First-principles data

r²SCAN predicts that CaY3Rh4 (space group P4/mmm) has a C11 of 158 GPa, a C12 of 83.1 GPa, a C13 of 77.3 GPa, a C33 of 160 GPa, a C44 of 37.3 GPa and a C66 of 43.2 GPa.
r²SCAN gives LaAc3N4 (space group Cmmm) an interband ε_2 at 3 eV of 2.8 and an interband ε_2 at 5 eV of 5.3.
r2SCAN+rVV10 gives CsCrNpS4 (space group P-1) a shortest Cr–S bond length of 2.17 Å, a shortest Np–S bond length of 2.79 Å and a shortest Cs–S bond length of 3.41 Å.
r²SCAN gives Sc2CuAuC (space group P4/mmm) a CIE 1976 lightness of 76, an a* of -3, a CIE 1976 b* coordinate of 2 and a chroma (C*_ab) of 4.
r²SCAN gives CaYPd5As2 (space group P4/mmm) a Ca-site V_zz of 0.74 ×10²¹ V/m², a Ca quadrupolar asymmetry parameter η_Q of 0.00, a Ca quadrupolar coupling magnitude of 0.726 MHz, a highest Ca NQR frequency of 0.156 MHz, an Y-site V_zz of -4.43 ×10²¹ V/m² and an Y quadrupolar asymmetry parameter η_Q of 0.00.
r²SCAN predicts that YCu6Ga4 (space group P-6m2) has an yttrium 4d density of states at the Fermi energy per eV per yttrium atom of 0.79, a copper 3d density of states at the Fermi energy per eV per copper atom of 0.10, a gallium 4s density of states at the Fermi energy per eV per gallium atom of 0.046 and a gallium 4p density of states at the Fermi energy per eV per gallium atom of 0.37.
r²SCAN predicts that YInGa2S6 (space group C2/c) has an energy offset between the first and second valence bands of 0.15 eV.
r2SCAN+rVV10 predicts that Ca4BiAs2 (space group I-42d) has a density of states at the Fermi energy of 0.68 per eV per atom.
r²SCAN gives La7Ir3 (space group P6_3mc) a CIE 1976 lightness of 77, an a* of 0.00, a CIE 1976 b* coordinate of 4 and a chroma (C*_ab) of 4.
r2SCAN shifted to the HSE06 gap gives Cs2RbNpO5 (space group Immm) a refractive index in the long-wavelength limit of 1.87, an electronic dielectric constant of 3.49, a real part of the complex refractive index at 589 nm of 1.92, a static electronic birefringence of 0.041, a refractive-index anisotropy at 589 nm of 0.035 and an Abbe number (ν_d) of 21.
r²SCAN gives Y5RhZn4 (space group P4/mmm) a formation energy per atom of -0.48 eV per atom.
HSE06 gives Hf5P2Te4 (space group R-3m) a computed fundamental gap including spin–orbit effects of 0.00 eV.